## an extra Rh atom in amorphous Zn2SiO4, charge +1, Fermi level at mid-gap, mean over cells' lowest sites
DD-PBE0 on r²SCAN geometries results
remark: not checked against measurements; a learned potential made the glass
incorporation energy relative to an isolated Rh atom: -3.41 eV

## TiAl3 (I4/mmm), Re on Al's site, the lowest of the inequivalent sites, rich limits set by the pure elements or spontaneous vacancies, ignoring other compounds
r²SCAN results
remark: not checked against measurements
solution energy of Re under Ti-rich conditions, relative to bulk Re: 0.32 eV
solution energy of Re under Al-rich conditions, relative to bulk Re: 0.90 eV

## N1 Ta1 (P-6m2, No. 187), Ir atom occupying a N lattice site
PBEsol on r²SCAN geometries results
remark: not checked against measurements
Ir impurity formation energy, referenced to bulk Ir and N2: 10.52 eV

## ZrSiO4 in non-crystalline form, one H2 molecule, lowest-energy site in one cell, centered 2.79 Å from the nearest atom of the pristine glass, shortest contact H–O 2.47 Å
r²SCAN+rVV10 results
remark: not checked against measurements; a learned potential made the glass
solution energy E_sol (gas-phase reference, negative = bound): -0.13 eV
ZPE term in the dissolution energy: 0.07 eV

## Pt_i in amorphous Ru46W28N26, relaxation started from the biggest holes in the network, averaged over sites
PBEsol on r²SCAN geometries results
remark: not checked against measurements; a learned potential made the glass; an estimate, as the glass settled further at some sites
formation energy in the Pt-rich limit (bulk Pt reference): 0.45 eV

## Ni2 Si1 (Pnma, No. 62), Li atom occupying a Si lattice site, element-rich limits at μi = μi(pure element) or where a vacancy formation energy reaches zero, other compounds neglected
PBEsol on r²SCAN geometries results
remark: not checked against measurements
solution energy of Li under Ni-rich conditions, relative to bulk Li: -0.71 eV
solution energy of Li under Si-rich conditions, relative to bulk Li: 1.16 eV

## Rh1 Si1 (Pnma, No. 62), Ta atom occupying a Si lattice site, element-rich limits at μi = μi(pure element) or where a vacancy formation energy reaches zero, other compounds neglected
r²SCAN results
remark: not checked against measurements
solution energy of Ta under Rh-rich conditions, relative to bulk Ta: 0.45 eV
solution energy of Ta under Si-rich conditions, relative to bulk Ta: 2.15 eV

## Al1 C1 Ta2 (P6_3/mmc, No. 194), interstitial Ge atom
r²SCAN results
remark: not checked against measurements
Ge defect formation energy (reference: elemental bulk Ge): 2.53 eV

## Ti3SiC2 (P63/mmc), Ga on Si's site
optB86b-vdW on r²SCAN geometries results
remark: not checked against measurements
solution energy of Ga relative to bulk Ga and bulk Si: 0.08 eV

## Mn_i in amorphous HfSiO4, +4 charge state, Fermi level at the middle of the gap, averaged over supercells using the most stable site in each
DD-PBE0 on r²SCAN geometries results
remark: not checked against measurements; a learned potential made the glass; charge or spin leaves the guest in some cells; this method may prefer other sites
incorporation energy relative to an isolated Mn atom: 0.74 eV

## B2 Hf1 (P6/mmm, No. 191), interstitial Re atom
RPBE on r²SCAN geometries results
remark: not checked against measurements; may not be converged with the cell's size; it pushes an atom of B off its site
Re defect formation energy (reference: elemental bulk Re): 11.37 eV

## Ti interstitial in hydrogenated amorphous silicon carbonitride (a-SiCN:H, 21 at.% H), +4 charge state, Fermi level at the middle of the gap, averaged over supercells using the most stable site in each
DD-PBE0 on r²SCAN geometries results
remark: not checked against measurements; the glass is a bond-switching model; the guest binds to a flaw of the glass in some cells; the glass settled further in some cells
incorporation energy relative to an isolated Ti atom: -1.20 eV

## WN (Pm-3m), interstitial Nb
r²SCAN results
remark: not checked against measurements
Nb defect formation energy (reference: elemental bulk Nb): -0.63 eV

## P_i in amorphous Ta50Si20N30, relaxation started from the biggest holes in the network, averaged over sites
RPBE on r²SCAN geometries results
remark: not checked against measurements; a learned potential made the glass; the glass settled further at some sites
formation energy in the P-rich limit (bulk P reference): 0.09 eV

## an extra W atom in phosphosilicate glass with one P to eight Si, charge +1, Fermi level at mid-gap, mean over cells' lowest sites
DD-PBE0 on r²SCAN geometries results
remark: not checked against measurements; the glass is a bond-switching model
incorporation energy relative to an isolated W atom: -2.95 eV

## Al1 Sc1 (Pm-3m, No. 221), Sn atom occupying a Sc lattice site
RPBE on r²SCAN geometries results
remark: not checked against measurements; may not be converged with the cell's size
solution energy of Sn relative to bulk Sn and bulk Sc: 1.40 eV

## Mo3Al (Pm-3n), Y on Mo's site
optB86b-vdW on r²SCAN geometries results
remark: not checked against measurements
solution energy of Y relative to bulk Y and bulk Mo: 1.89 eV

## N1 Nb2 (P-31m, No. 162), interstitial O atom, most stable position, O coordination: 6 Nb + 2 N, O source: O2(g)
PBEsol on rescaled r²SCAN geometries results
remark: not checked against measurements
solution energy without ZPE correction: -2.61 eV
solution energy including r2SCAN zero-point energy: -2.58 eV

## Ir_i in amorphous ZnSnO3, +3 charge state, Fermi level at the middle of the gap, averaged over supercells using the most stable site in each
PBEsol on r²SCAN geometries results
remark: not checked against measurements; a learned potential made the glass; an electronic state is unsure
formation energy in the Ir-rich limit (bulk Ir reference): 0.24 eV
incorporation energy relative to an isolated Ir atom: -8.13 eV

## Al1 Ir1 (Pm-3m, No. 221), Ti atom occupying an Al lattice site
optB86b-vdW on r²SCAN geometries results
remark: not checked against measurements
solution energy of Ti relative to bulk Ti and bulk Al: 0.09 eV

## Ru_i in amorphous GeSe, +2 charge state, Fermi level at the middle of the gap, averaged over supercells using the most stable site in each
HSE06 on r²SCAN geometries results
remark: not checked against measurements; a learned potential made the glass; the glass settled further in some cells
incorporation energy relative to an isolated Ru atom: -5.67 eV

## C1 Ti1 (Fm-3m, No. 225), interstitial Ga atom
optB86b-vdW on r²SCAN geometries results
remark: not checked against measurements; it pushes an atom of C off its site
Ga defect formation energy (reference: elemental bulk Ga): 6.02 eV

## C1 W2 (P-31m, No. 162), vanadium atom occupying a W lattice site, element-rich limits at μi = μi(pure element) or where a vacancy formation energy reaches zero, other compounds neglected
RPBE on r²SCAN geometries results
remark: not checked against measurements
solution energy of V under W-rich conditions, relative to bulk V: -1.06 eV
solution energy of V under C-rich conditions, relative to bulk V: -1.11 eV

## Ni3 Si1 (Pm-3m, No. 221), Au atom occupying a Ni lattice site
PBEsol on r²SCAN geometries results
remark: not checked against measurements
solution energy of Au relative to bulk Au and bulk Ni: 1.37 eV